Computed values

Task: estimate the r2SCAN+rVV10 result for an antipolar Pbca HfO₂ (211) slab in vacuum (5 cation layers) (hkl for a 10.0 × 5.2 × 5.0 Å cell, adsorbate-free, in-plane cell optimized, areas quoted as cleaved) (remark: not checked against measurements; the k-mesh can miss a band edge).
Answer: electron affinity (from the bulk band edge, mean of both faces) 2.75 eV